| Crystal | System | Functional | Remark | Shortest interfacial H-Ir bond, adsorbate H to substrate Ir [Å] |
|---|---|---|---|---|
| SiMe3(NMe2) adsorbed on Ir(111), with a quarter layer of O in fcc hollows (2×2) | molecular adsorbate, areal density 0.98 nm⁻² | rev-vdW-DF2 | at best metastable, as a reacted form is lower in r2SCAN+rVV10 | 1.82 |